Simulation summary

With LAK on r²SCAN geometries, we obtain for an In atom (neighbours O at 2.05, 2.09, 2.13, 2.16 and 2.26 Å; nearest metal Ga at 3.25 Å; 4.47 Å from the defect) at an O vacancy (charge +1; the missing O was bonded to 2 In and 1 Ga; nearest metals Ga at 1.9 Å, In at 1.9 Å, In at 2.5 Å, Zn at 3.2 Å and In at 3.5 Å) in low-density non-crystalline InGaZnO4 (mass density 5.53 g/cm³) (remark: not checked against measurements; a learned potential made the glass; the isotropic part lacks core polarization; this form is never the stable one in HSE06) an isotropic ¹¹⁵In hyperfine coupling of 69.0 MHz, a principal ¹¹⁵In hyperfine value (smallest in size) of 65.7 MHz, a principal ¹¹⁵In hyperfine value (middle in size) of 66.0 MHz and a principal ¹¹⁵In hyperfine value (largest in size) of 75.3 MHz.